DFT results

- Pb2AlTaO6 [Fm-3m], on the lattice of Ba2AlTaO6: Hartree-Fock (remark: doubtful: the step to a band edge, which was taken from another method's bands, may not hold here) computed smallest valence-to-conduction band gap at the same k-point 11.58 eV
- BeZn4S3Te2 [R3m]: r²SCAN computed smallest valence-to-conduction band gap at the same k-point 0.966 eV